DFT results

| Compound | Space group | Method | Remark | Energy of mixing from Ga4PBi2Sb and Al4PBi2Sb in the I-42m structure [meV/atom] |
|---|---|---|---|---|
| Al3GaPBi2Sb | #8 | GGA-PBE | doubtful: it includes the strain energy of another functional's geometry | 1.985 |